r2SCAN ΔSCF run on metal-insulator-metal stack (amorphous HfO₂, TiN(001) electrodes, O excess of 5.2 atoms/nm²), Hf atom (bonded to 7 O at 2.07 to 2.48 Å and 1 Cl at 2.76 Å; bonded to the added Cl; 3.4 Å into the amorphous HfO2 from the electrode's outer plane) at Cl on O's site (2.3 Å into the amorphous HfO2 from the electrode's outer plane) in a stack (remark: atoms' shifts narrowly missed their lab check; one small model of the interface; the stack has a lower, rebuilt form; a final state screened by an electron from the metal, up to 1 eV under the poorly screened one; the oxide's binding energies are probably too high) finished: Hf 4f binding energy relative to gas-phase HfF₄ (solid referenced to the Fermi level, gas to the vacuum level) = -8.23 eV